When an adatom of Se on free-standing monolayer 1T-PtSe2 is calculated with r2SCAN+rVV10 (remark: depends on the cell's size; not checked against measurements), the uncharged defect formation energy with solid selenium as the reservoir is 0.73 eV, the neutral-state formation energy at the Pt-rich chemical potential limit is 1.26 eV and the neutral-state formation energy at the Se-rich chemical potential limit is 0.73 eV.

We ran DFT (r2SCAN) on the Σ17 (410)[001] symmetric tilt grain boundary in rock-salt HfN (remark: not checked against measurements) and found that its grain-boundary energy γGB is 2.002 J m-2 and its ΔV/A is 0.83 Å.